Computed values

HfO2 (Pca21, #29), O-site C complexed with Hf-site Si (CO–SiHf), charge +1, spin 1/2, on the O site with 4 Hf at a mean 2.18 Å, about C1 symmetry, nucleus: Si with 3 O at 1.66 to 1.68 Å and 1 C at 1.85 Å, part of the defect, 1.85 Å from the atom with the most spin
functional: HSE06 hybrid DFT
remark: the electron may be partly the host's own
spin-up minus spin-down electron count in the atom's Voronoi cell: 0.022 electrons
site-projected net spin of s character (PAW sphere): -0.004 electrons
l = 1 component of the spin population in the atom's PAW sphere: 0.001 electrons
d-orbital spin population in the atom's PAW sphere: 0.008 electrons